DFT results

1. froodite (Bi₂Pd), (001) facet, 22.4 Å thick: PBE mean distance to the nearest neighbour 2.857 Å, distance between the film's outermost nuclei 20.06 Å, shortest distance between two atoms 2.814 Å
2. BiTaS₄ (space group P6̄m2, #187): LDA density of states within about 0.4 eV of the Fermi level 0.648 states/eV per atom
3. (112̄0)-oriented ordered Ga₀.₆Al₀.₄P₀.₄As₀.₆ surface (space group R3m, #160), 8.0 Å thick: PBE electron affinity 4.08 eV
4. ordered Cd₀.₅Zn₀.₅S₀.₅Se₀.₅ (space group Pmc2₁, #26), neutral Zn monovacancy, 32 atoms per supercell: PBEsol mean outward shift of the defect site's first shell of neighbours -0.103 Å, largest shift of a host atom 0.238 Å